Simulation summary

DFT (LDA) predicts that monoclinic SnPbSi₂O₈ (Pm) has a computed band gap of 0.8 eV.
DFT (LDA) gives orthorhombic KScBr₄ (Cmmm) (remark: doubtful) a mean electron effective mass of 1.42 m_e.